Within HSE06-D3(BJ)//r2SCAN+rVV10, the reaction H(g) + Cl* → HCl(g) (abstraction by a radical) at a surface C atom on (111) surface of diamond covered with hydrogen except at the reaction site (next to an H-covered C atom, in-plane cell area 0.88 nm²) (remark: r2SCAN+rVV10 missed its lab check on barriers; no saddle was found) is found to have an effective energy barrier including the desorption step (largest climb from any state to any later state) of 0.19 eV.
Within HSE06 at r2SCAN's lattice, an oxygen atom occupying an arsenic lattice site in CuAu-type InGaAs2 (In and Ga in alternate (001) planes (the real alloy is mostly random), charge +1, Cs symmetry, local vibrational mode: the 2nd highest of 2) is found to have a harmonic mode frequency ω (64-site supercell, Brillouin zone sampled at one point) of 392 cm^-1.
Within transition-state theory on rev-vdW-DF2//r2SCAN+rVV10, the reaction SiCl3CH3(g) → SiCl2CH3* + Cl* (dissociative adsorption) at two neighbouring top atoms (bare Si and bare Si) on otherwise H-covered 4H-SiC(0001) (0.98 nm² cell) (remark: r2SCAN+rVV10 missed its lab check on barriers; a spin crossing wasn't calculated; its electronic state is in doubt) is found to have a log10 of the number of barrier crossings per second per free site from the gas at 1 Torr, 1100 °C of 2.1, a log10 of the number of barrier crossings per second per free site from the gas at 1 Torr, 1350 °C of 2.0 and a log10 of the number of barrier crossings per second per free site from the gas at 1 Torr, 1600 °C of 2.0.
Within RPBE//r2SCAN+rVV10, α-quartz SiO2(0001), geminal silanol coverage 9.7 nm⁻², after Cl replacement of 9.7 nm⁻² OH (lateral cell area of 1.44 nm²) (remark: a rebuilt layer, which a real surface needn't reach) is found to have a change in the vacuum level from the unmodified surface, with potentials aligned deep in the slab of 0.38 eV.
Within ωB97M(2)//PBE0-D3(BJ), the gas-phase reaction AlH2(NEtMe) → AlH2(NHMe) + C2H4 (remark: not checked against measurements) is found to have a ΔH_298K for the reaction of 78.0 kJ mol⁻¹.
Within HSE06 ΔSCF on r2SCAN geometries, an O atom (neighbours Ga at 1.82 Å (which has 4 O), Ga at 1.88 Å (4 O), Zn at 1.99 Å (4 O); H at 2.27 Å; 2.27 Å from the defect) at interstitial H (charge -1; as H on metal; nearest metals Ga at 1.6 Å, Ga at 1.7 Å, Ga at 2.9 Å, Ga at 3.1 Å and Ga at 3.2 Å) in amorphous In-Ga-Zn oxide (In:Ga:Zn = 1:4:1) (remark: not checked against measurements; a learned potential made the glass; usually not the lowest form at this charge; without the cell's charged background, about 0.2 eV higher per unit of positive charge) is found to have an O 1s core-level shift (CLS) from the mean O binding energy in the pristine film of -0.68 eV.
Y-doped tetragonal (P42/nmc) ZrO2 with Y on 6.25% of cation sites and compensating vacancies on 1.56% of O sites (epitaxially strained to the (111) plane of the polar phase at 0% biaxial strain, in its own lowest-energy orientation, single Zr30Y2O63 SQS) was studied in HSE06 on r2SCAN+rVV10 geometries (remark: the same calculation in r2SCAN+rVV10 missed its lab check), where its ΔE relative to the polar Pca2_1 film equals 6.5 meV per formula unit.
Within harmonic transition-state theory on r2SCAN+rVV10//rev-vdW-DF2, the surface reaction SiBr3N(CH3)2(a) → SiBr2N(CH3)2(a) + Br(a) on the Si termination of hexagonal MoSi2(10-11) (remark: the same calculation in rev-vdW-DF2 missed its lab check on barriers; the surface itself rearranges; the saddle is mainly another motion than the bond's breaking) is found to have a log10 of the reverse reaction rate per site in s⁻¹ at unit coverages and 300 °C of -6.0.
Within RPBE on rescaled r2SCAN geometries, a free-standing (110) nanofilm (thickness 1.21 nm) of intermetallic NiAl (Pm-3m, cubic) (6-layer slab) (remark: this method missed its lab check on elements' work functions) is found to have a work function of 4.64 eV.
Within r2SCAN+rVV10, a shorted MIM capacitor with a wurtzite Al0.67Sc0.33N(0001) dielectric and Mo(110) electrodes (10 cation planes thick, ordered alloy with zigzag chains of the rarer cation, bcc Mo strained to fit the film, abrupt single-domain model, planes counted from the interface that the polarization points away from) (remark: not checked against measurements) is found to have a DOS(E_F) of cation plane 7 of 0.00026 per eV per cation, a DOS(E_F) of cation plane 8 of 0.0013 per eV per cation, a DOS(E_F) of cation plane 9 of 0.012 per eV per cation and a DOS(E_F) of cation plane 10 of 0.055 per eV per cation.
Within rev-vdW-DF2, RuO4(ads) → RuO3(ads) + O(ads) on Ru(0001) at an O precoverage of 9.8 nm⁻² (simulation cell of 1.02 nm² in the surface plane) (remark: this method missed its lab check on clean surfaces' barriers; the saddle has no imaginary mode on a rigid slab; the layer rearranges into a higher form than its reference, and a lower one may exist) is found to have a forward activation barrier from the adsorbed reactant of 0.13 eV, an activation barrier for the back reaction starting from separately adsorbed products of 1.15 eV and an apparent activation energy relative to the gas-phase reactant of -2.17 eV.
Within GGA-PBEsol, a zinc atom occupying a titanium lattice site in titanium silicide TiSi2 (Fddd, orthorhombic) (a < b < c) (remark: not checked against measurements) is found to have an E_f − E_f,min for Zn sites, Ti-rich limit bounded by zero native defect formation energy of 3.28 eV, an E_f − E_f,min for Zn sites, Si-rich limit bounded by zero native defect formation energy of 0.00 eV and a formation energy relative to the most stable Zn site, at the midpoint of the chemical potential range of 0.63 eV.